First-principles data

Q: What does optB88-vdW give for GaIrZr<sub>4</sub> [I422] (remark: doubtful: it includes the strain energy of another functional's geometry)?
A: The heat of formation is -0.54 eV per atom.

Q: What does DFT-HSE06 give for the CuRh<sub>3</sub>(11-20) surface [R-3m] (thickness t = 13.3 Å) (remark: doubtful: it includes the strain energy of another functional's geometry)?
A: The E<sub>surf</sub> is 2.44 J/m^2.

Q: What does SevenNet-0 (machine-learned potential) give for Sn<sub>3</sub>PtRh<sub>2</sub>La<sub>3</sub> [P-62m]?
A: The lowest zone-centre optic mode frequency (negative when imaginary) is 54.80 cm^-1.

Q: What does DFT-r2SCAN give for the ZrSc<sub>3</sub>(1 1 0) surface [P4/mmm] (thickness t = 6.8 Å)?
A: The vacuum work function is 3.05 eV.

Task: estimate the r2SCAN+SOC result for Zr substituting for W (12-fold site) in W [Pm-3n] (1 in 32).
Answer: DOS near E<sub>F</sub> (about ±0.4 eV) 0.409 states/eV per atom

Q: What does DFT-HSE06 give for HgMgS<sub>2</sub> [R-3m]?
A: The computed maximum bandgap in the neighbourhood of the Fermi energy is 2.510 eV and the computed gap between the highest occupied and lowest unoccupied levels is 2.510 eV.

Task: estimate the DFT-r2SCAN result for the (001) surface of CaFeGe2O6 [C2/c] (7.8 Å film).
Answer: E<sub>surf</sub> 0.89 J/m^2

Task: estimate the SevenNet-l3i5 (machine-learned potential) result for Y<sub>5</sub>SiSe<sub>5</sub> [C2/m].
Answer: volume 26.6 Å3/atom

Task: estimate the PET-OMat-S (machine-learned potential) result for W<sub>2</sub>Zr<sub>2</sub>C<sub>3</sub> [R-3m].
Answer: elastic modulus C<sub>44</sub> 68.79 GPa, ν (Hill average) 0.309, longitudinal acoustic velocity (polycrystalline average) 6.001 km/s, v<sub>t</sub> (polycrystal) 3.152 km/s and elastic-constant Debye temperature T<sub>D</sub> 448.1 K

Q: What does DFT-r2SCAN give for a neutral oxygen interstitial defect in PbCaSr<sub>2</sub>Te<sub>4</sub> [P2/m] (32-atom supercell, referenced to the pure elements)?
A: The ΔE<sub>f</sub> is -1.49 eV.

Q: What does GAM give for the Rh<sub>2</sub>Cr(10-10) surface [P6<sub>3</sub>/mmc] (thickness t = 4.6 Å) (remark: doubtful)?
A: The vacuum work function is 4.51 eV.

Q: What does PBEsol+SOC give for the (110) surface of PuSb2 [Cmce] (8.6 Å film)?
A: The vacuum work function is 3.71 eV.

Q: What does HSE12s give for a sheet of InS?
A: The VBM depth below vacuum is 6.87 eV.

Q: What does DFT-PBEsol give for the Fe<sub>4</sub>VTi<sub>3</sub>(1 1 0) surface [P4/mmm] (thickness t = 8.2 Å) (remark: doubtful)?
A: The maximum site-projected spin moment is 0.129 Bohr magnetons.

Q: What does DFT (LDA) give for N substituting for O (1-fold site) in PbVO3 [P4mm] (8.33% N)?
A: The DOS near E<sub>F</sub> (about ±0.4 eV) is 0.387 states/eV per atom, the spin polarization around the Fermi energy is 69.28 %, the net spin magnetisation per cell is 2.793 Bohr magnetons and the maximum site-projected spin moment is 0.999 Bohr magnetons.

Task: estimate the DFT-HSE06 result for GaScMg [P-62m] (remark: doubtful: it includes the strain energy of another functional's geometry).
Answer: heat of formation -0.47 eV per atom

Task: estimate the v2-sregTM result for the (110) surface of MgLa2O4 [Cmce] (5.0 Å film).
Answer: VBM depth below vacuum 4.45 eV

Q: What does rVV10 give for a sheet of 4H-AgI (2 layers thick)?
A: The cleavage energy E<sub>cl</sub> is 0.31 J/m^2.

Q: What does DFT-HSE06 give for GaInSTe [Pm]?
A: The computed maximum bandgap in the neighbourhood of the Fermi energy is 1.442 eV and the computed gap between the highest occupied and lowest unoccupied levels is 1.442 eV.

Task: estimate the mBEEF result for the neutral titanium vacancy (site 2 of 2) in NbTiC [R3m] (24-atom supercell, referenced to the pure elements) (remark: doubtful: it includes the strain energy of another functional's geometry).
Answer: ΔE<sub>f</sub> 4.46 eV

Task: estimate the PET-OMat-S (machine-learned potential) result for the neutral tungsten vacancy (next to 4 Ta and 4 W) in MoW<sub>2</sub>Ta [Pmmm] (32-atom supercell, referenced to the pure elements).
Answer: ΔE<sub>f</sub> 3.54 eV

Q: What does DFT-r2SCAN give for the neutral mercury vacancy (site 1 of 3) in Hg<sub>4</sub>Se<sub>3</sub>Te [Pmn2<sub>1</sub>] (32-atom supercell, referenced to the pure elements) (remark: doubtful)?
A: The ΔE<sub>f</sub> is 2.01 eV.

Task: estimate the DFT-r2SCAN result for the AlPd<sub>2</sub>(1 0 0) surface [Pnma] (thickness t = 10.8 Å).
Answer: vacuum work function 4.28 eV

Task: estimate the PBEsol+SOC result for Al<sub>3</sub>Ga<sub>2</sub>N<sub>4</sub>P [I-4m2].
Answer: computed gap between the highest occupied and lowest unoccupied levels 0.000 eV

Task: estimate the DFT-r2SCAN result for a tellurium-for-arsenic substitution in In<sub>2</sub>Cs<sub>2</sub>As<sub>2</sub>O [C2/m] (substituted fraction x = 1/8).
Answer: length of lattice vector a 13.19 angstrom, lattice parameter b 4.524 angstrom, c lattice constant 8.505 angstrom, average distance from the dopant site to its 3 nearest neighbors 2.981 angstrom and relative change in volume per atom 2.607 %

Q: What does DFT-HSE06 give for a (10-10) film of AlAg<sub>5</sub> (~9 Å thick ({11-20} of the parent hexagonal lattice), outermost Ag replaced by Li) (remark: doubtful)?
A: The DOS near E<sub>F</sub> (about ±0.2 eV) is 0.247 states/eV per atom.

Task: estimate the DFT-r2SCAN result for an aluminum-for-zinc substitution (site 2 of 2) in Zn<sub>2</sub>Hg<sub>2</sub>CdTe<sub>5</sub> [P1] (substituted fraction x = 1/6) (remark: doubtful: the k-mesh, or the interpolation on it, may be too coarse).
Answer: length of lattice vector a 4.537 angstrom and lattice parameter b 4.579 angstrom

Task: estimate the MACE-MPA-0 (machine-learned potential) result for Ba<sub>2</sub>Ge<sub>2</sub>AsP<sub>3</sub> [C2].
Answer: v<sub>t</sub> (polycrystal) 1.914 km/s and elastic-constant Debye temperature T<sub>D</sub> 212.8 K

Task: estimate the DFT-HSE06 result for Cd2Zn3S5 [C2].
Answer: computed maximum bandgap in the neighbourhood of the Fermi energy 2.731 eV and computed gap between the highest occupied and lowest unoccupied levels 2.731 eV

Q: What does DFT-r2SCAN give for the neutral antimony vacancy in InKSbH [R3m] (52 atoms per supercell) (remark: doubtful)?
A: The net spin magnetisation per cell is 0.500 Bohr magnetons and the maximum site-projected spin moment is 0.009 Bohr magnetons.

Task: estimate the DFT (LDA) result for a sheet of TaTe2 [P-6m2] (4 layers).
Answer: DOS near E<sub>F</sub> (about ±0.2 eV) 0.928 states/eV per atom

Q: What does DFT-r2SCAN give for MgLa2Y [I-4m2]?
A: The volume is 32.6 Å3/atom.